| Crystal | Space group | Case | expt. | Theory | Remark | Result |
|---|---|---|---|---|---|---|
| Hf$_{2}$AlC MAX phase(10-10) slab | - | 5.6 Å film | - | HSE06 | doubtful: it includes the strain energy of another functional's geometry | surface energy 2.46 J/m2 |
| FeB-type ZrSi(110) slab | - | 6.6 Å film | bulk ZrSi (B27, Pnma): band gap = 0 eV (metallic, no gap) | SG4 | - | calculated band gap 0.00 eV |
| YRhBi$_{2}$ | P4/nmm, tetragonal | - | - | PBEsol | without LO-TO splitting | top optical phonon 153 cm-1 |
| Ta$_{10}$Ge$_{5}$Si | F222, orthorhombic | vanadium replacing tantalum (4-fold site), 1 in 20 | - | r2SCAN | - | substitution energy -0.21 eV |
| Cd6S5Se | C222 | - | - | SG4 | - | mean electron mass 0.11 m_e |
| ScPd$_{7}$As$_{2}$ | I4/mmm, tetragonal | - | - | PBEsol | - | density of states within about 0.2 eV of the Fermi level 0.395 states/eV per atom; shear modulus (Hill average) 48.66 GPa; Young's modulus (Hill average) 132.9 GPa; elastic constant C11 219.1 GPa; elastic constant C12 133.8 GPa; elastic constant C13 142.3 GPa |
| ZrTi$_{3}$O$_{8}$ | P-4m2, tetragonal | neutral point defect Va$_{Ti}$ (site 2 of 2), 48-atom cell, from the pure elements | - | HSE06 | doubtful: it includes the strain energy of another functional's geometry | defect formation energy 18.09 eV |
| NaSeAsS | Cc, monoclinic | neutral point defect O$_{i}$, 32-atom cell, from the pure elements | - | r2SCAN | - | defect formation energy -0.68 eV |